First-principles data

## AlInN2 (space group P3m1, No. 156), (11-20) surface, 8.3 Å thick
r²SCAN results
ionization potential: 5.4 eV

## carbon, phosphorus at a substitutional site in a sheet, 1-in-32 replacement
r²SCAN results
ionization potential: 4.6 eV

## SnSi2Ge3 (space group Imm2, No. 44), (010) surface, hydrogen-terminated film, 6.1 Å thick
r²SCAN results
ionization potential: 4.4 eV

## wurtzite InN (space group P63mc), (11-20) surface, 3.6 Å film
revPBE+D3(BJ) results
ionization potential: 5.4 eV

## germanium, (001) surface, hydrogen-terminated film, 8.5 Å thick
GGA-PBE results
ionization potential: 4.9 eV

## MoPBr, freestanding sheet
GGA-PBEsol results
remark: doubtful
ionization potential: 3.5 eV

## 2H-tungsten(IV) telluride, freestanding sheet, 4-layer slab
HSE06@PBE results
ionization potential: 4.7 eV

## AlB3N4 (space group P3m1), (11-20) surface, 5.4 Å film
revPBE+D3(BJ) results
ionization potential: 5.4 eV

## HgCd4S5 (space group R3m, No. 160), (11-20) surface, 4.2 Å thick
LDA results
ionization potential: 6.1 eV

## Al2AsBi (space group P3m1, No. 156), (11-20) surface, 6.4 Å thick
PBE+D3 results
ionization potential: 4.7 eV

## chromium silicon tritelluride (space group R-3, No. 148), freestanding sheet, 2-layer slab
rev-vdW-DF2 results
ionization potential: 5.2 eV

## Zn2AsI (space group P3m1, No. 156), (11-20) surface, 8.3 Å thick
HSE06@PBE results
ionization potential: 5.7 eV

## LiRbF2 (space group C2/c, No. 15), (001) surface, 3.9 Å thick
HSE06@PBE results
ionization potential: 7.8 eV

## Li3Cl2I (space group I4/mmm), (110) surface, 13.7 Å film
LDA results
ionization potential: 6.3 eV

## rock-salt zinc monoxide (space group Fm-3m, No. 225), (001) surface, 14.9 Å thick
HSE06@PBE results
ionization potential: 6.5 eV
measured: ZnO (P63mc): ionisation energy = 7.82 eV (photoemission threshold)

## Zn2MgSe3 (space group Imm2, No. 44), (010) surface, 6.1 Å thick
TPSS results
ionization potential: 6.1 eV